Calculated properties

According to MS-B86bl, Hf3ZrC2Te2 [P3m1] has a DOS near EF (about ±0.2 eV) of 0.223 states/eV per atom.

According to DFT (r2SCAN), WRu2Zn [Fm-3m] has a lattice parameter a of 6.077 Å, a mass density of 13.36 g/cm³ and a mean nearest-neighbour (NN) spacing of 2.632 Å.

According to DFT (r2SCAN), cubic antiperovskite Ba3SnO (+1.5% biaxial strain in the (001) plane) has a ΔE vs. the undeformed cell of 3.374 meV/atom and an average in-plane normal stress (+ tensile, − compressive) of 1.107 GPa.

According to DFT (PBEsol), Ag2TiN2 [P-3m1] has a c33 of 231.5 GPa, a c44 of 19.61 GPa, a VRH Poisson's ratio of 0.373, a longitudinal sound speed in the polycrystalline material of 5.370 km s⁻¹, a shear sound speed (polycrystalline) of 2.419 km s⁻¹ and a θD from elastic constants of 353.6 K.